polar orthorhombic (Pca21) Hf0.5Zr0.5O2 with uncompensated vacancies on 1.56% of the O sites, (001) film at +2% biaxial strain, one quasi-random Hf16Zr16O63 cell, uniform polarization reversal with the polar and spacer layers swapping roles
functional: r²SCAN+rVV10
volume per cation site at the transition state: 34.64 Å3
calculated energy gap (at the transition state): 1.61 eV

extra Y atom in amorphous sp²-bonded BN, total cell charge +1, mean over cells of the lowest-energy site
functional: r²SCAN
remark: this method missed its lab check; the glass is a bond-switching model
nearest-neighbour distance from Y: 2.32 Å

amorphous SiO2 with 1.4 free OH per nm², etch step (*O)3Si(OH) + HF(g) → (*O)3SiF + H2O(g) (HF replacing OH), at the Si that starts bonded to O at 1.62, O at 1.64, O at 1.64 and O at 1.66 Å, whose 1.62 Å bond breaks, 1.45 nm² cell
functional: r²SCAN+rVV10
remark: not checked against measurements; one patch of a glass that a learned potential made; one site of one small amorphous model; the surface is metastable, as it has a lower form
pre-reaction adsorption energy (negative = favorable): -0.65 eV

5-layer stack of H-MoTe2 in AbA BcB CaC AbA CaC stacking, atomic planes listed from the bottom, A/B/C for anions and a/b/c for cations
functional: optB86b-vdW
remark: not checked against measurements; sensitive to the choice of valence shells
binding energy per interface between layers: 24.94 meV/Å^2

aqueous-phase reaction of H2O with SiF3-SiH2F (Si cluster model) that breaks the Si-Si bond, associative reaction in pure water with 3 more waters included explicitly
functional: ωB97M-V/C-PCM//B3LYP-D4
remark: this method missed its lab check
G(reactant complex) − G(separated reactants) at 25 °C: 5.0 kJ/mol
ΔG‡(TS1) vs. separated reactants (Si–O formation + H transfer, 25 °C): 45.0 kJ/mol
ΔG of the adduct intermediate with respect to the separate reactants at 25 °C: 14.5 kJ/mol
ΔG‡ of TS2 for Si–Si scission with 3 H transfers at 25 °C, measured from the separated reactants: 92.4 kJ/mol
product-complex free energy at 25 °C, referenced to the free reactants: -105.0 kJ/mol

rearranged form of bare monoclinic HfO2(001), then modified (added HCl: 2.8 per nm²), recoil ejection of HfCl from the surface, kick along the outward normal to the group HfCl as a whole, which has 5 Hf-O bonds to the surface and whose Hf lies 2.05 Å below the highest atom, 1.06 nm² cell at 0 K, one trajectory after a recoil of 17.85 eV, the departing fragment being the kicked atoms with any ligands that hung on them, less any that have broken away
functional: r²SCAN molecular dynamics
decelerating force on the departing fragment at 13.3 fs: 4.28 eV/Å
decelerating force on the departing fragment at 26.8 fs: 3.92 eV/Å
decelerating force on the departing fragment at 41.8 fs: 4.25 eV/Å
decelerating force on the departing fragment at 56.8 fs: 4.76 eV/Å
decelerating force on the departing fragment at 74.8 fs: 5.29 eV/Å
decelerating force on the departing fragment at 95.8 fs: 4.59 eV/Å

H3PO4-mediated hydrolysis of the Si-O bond in the Si(CF3)(OH)2-OSiH3 cluster (low-k film or silane monolayer model) in aqueous solution, with 3 extra explicit water molecules and 1 M etchant, via an associative route
functional: r²SCAN-D4/SMD//B3LYP-D4
remark: this method missed its lab check
G(reactant complex) − G(separated reactants) at 25 °C: 7.6 kJ/mol
Gibbs free energy of the first transition state (Si-O bond formation) relative to the separated reactants at 25 °C: 36.5 kJ/mol
free-energy difference at 25 °C (first intermediate, an adduct, minus separated reactants): 35.1 kJ/mol
Gibbs free energy of TS2 (2 H transfers) relative to the separated reactants at 25 °C: 44.6 kJ/mol
Gibbs energy ΔG of the 2nd intermediate (addition complex) relative to the infinitely separated reactants at 25 °C: 35.0 kJ/mol
ΔG‡ for H transfer via TS3 measured from the separated reactants at 25 °C: 40.9 kJ/mol

Zn2SnO4 (P4122) with 12.5% of the Zn sites occupied by In (3.1×10²¹ cm⁻³), neutral dopant in a periodic supercell, site coordinated by 4 O, undoped r2SCAN lattice parameters, site symmetry 2, without SOC
functional: LAK on r²SCAN geometries
remark: the same calculation in HSE06 missed its lab check; another form is close in energy, and other methods may prefer it
calculated ΔE_g (undoped host, same electron density, jellium background): -0.020 eV
blue shift of the absorption edge of the undoped host at the same electron concentration in jellium: 1.897 eV
m*_opt (undoped host + jellium, same electron concentration): 0.571 m_0
bare plasma frequency ω_p of the dopant-free host with equally many electrons in jellium: 2.73 eV

Ge(111) surface with each topmost Ge atom bonded to one H atom, etch step (*Ge)3Ge(NH2) + H2O(g) → (*Ge)2Ge(NH2)(OH) + *GeH (H2O breaking the Ge-Ge back bond), in-plane cell area of 1.25 nm²
functional: rev-vdW-DF2//r²SCAN+rVV10
remark: r2SCAN+rVV10 missed its lab check on barriers
activation energy E_a with respect to the adsorbed reactant state: 2.09 eV
TS energy relative to isolated reactants: 1.77 eV
back-reaction barrier: 0.98 eV

β-Si3N4 (10-10) facet functionalized with NH2 at 4.5/nm² and NH at 4.5/nm², C atom (bonded to 3 H and C; one of 2 alike) of intact adsorbed ZnEt2, surface coverage 0.76 nm⁻²
functional: r²SCAN+rVV10
minimum bond distance r_min(C–H): 1.09 Å
longest C-H bond distance: 1.10 Å
r(C-C): 1.53 Å
Δz above the uppermost heavy atom of the adsorbate-free surface: 1.3 Å

interfacial Ge at coincident Mo(110)/3C-SiC(111) (Si-terminated), substituting at the Mo site of greatest compression, areal density one solute per 0.84 nm², 6:5 cell matching, rotation angle 19.5°, SiC in-plane strains of 2.3% and 0.2%
functional: r²SCAN
remark: not checked against measurements; an idealized interface, with no sites tried inside the SiC
energy change on moving the solute from a substitutional site in bulk Mo to the segregation site: -0.10 eV

hydrolytic cleavage of the Ge–O bond in aqueous Ge(OH)3-OH, associative reaction in pure water with 3 more waters included explicitly
functional: ωB97M-V/SMD//B3LYP-D4
remark: this method missed its lab check; the change with temperature is unreliable
ΔG‡(80 °C, largest rise from reactants or any earlier minimum): 72.1 kJ/mol
lg(k/s⁻¹) per bond from Eyring theory in pure H2O at 80 °C: 2.2
ΔG‡(160 °C, largest rise from reactants or any earlier minimum): 88.2 kJ/mol
lg(k/s⁻¹) per bond from Eyring theory in pure H2O at 160 °C: 2.3

Si–O bond cleavage in SiF3-OSiH3 (a cluster model of SiO2) by F⁻ in aqueous solution, 1 additional explicit water molecule(s), etchant 1 mol/L, associative pathway
functional: DLPNO-CCSD(T)/CBS//B3LYP-D4 plus ωB97M-V/SMD solvation
remark: this method missed its lab check; with so few waters the separated reactants lie too high, so the etchant seems too reactive
fourth transition-state free energy with respect to infinitely separated reactants (silicon–oxygen bond cleavage, 25 °C): -29.1 kJ/mol
product-complex free energy at 25 °C, referenced to the free reactants: -63.9 kJ/mol

amorphous indium-zinc oxide (1:2 In:Zn), Zn atom (with a share of the trapped electrons; neighbours O at 1.95, 1.96 and 2.01 Å; nearest metal In at 2.65 Å; 2.09 Å from the defect) at an O vacancy (charge 0; the missing O was bonded to 2 In and 2 Zn; nearest metals In at 1.7 Å, Zn at 2.1 Å, Zn at 2.4 Å, In at 2.6 Å and Zn at 3.2 Å)
functional: r²SCAN
remark: not checked against measurements; a learned potential made the glass; it may ionize in a larger cell; with the core hole its sign may differ
Zn 1s binding energy shift in the initial-state approximation, relative to the Zn mean in the pristine film: 0.51 eV
defect-induced initial-state shift in the Zn 1s binding energy of the same atom: 0.49 eV

diamond-structure Si (Fd-3m) in which Be replaces 1.56% of the atoms (N_Be = 7.7×10²⁰ cm⁻³), non-SOC calculation, ordered array of neutral impurities, host at its undoped r2SCAN lattice constants
functional: TASK on r²SCAN geometries
remark: not checked against measurements
ΔE_VBM (doped minus undoped, host cores aligned): 0.237 eV
spectral weight P_Km(k) of the valence band edge state: 91 %
beryllium character of the valence band edge: 4.8 %
doping-induced conduction band edge shift (aligned at the host cores): 0.109 eV
CBM spectral weight: 99 %
Be-projected weight of the conduction-band edge: 0.5 %

wurtzite GaN [P63mc], Ge on Ga's site next to Li on Ga's site, charge +1, spin 1, about C1 symmetry, nucleus: Ga with 4 N at 1.92 to 1.96 Å, 1.94 Å from the atom with the most spin
functional: HSE
remark: the isotropic part lacks core polarization
smallest-magnitude principal value of the ⁶⁹Ga hyperfine tensor: -50.7 MHz
gallium-69 hyperfine parameter along the principal axis of second-strongest coupling: -51.8 MHz
⁶⁹Ga A-tensor eigenvalue of largest magnitude: -52.7 MHz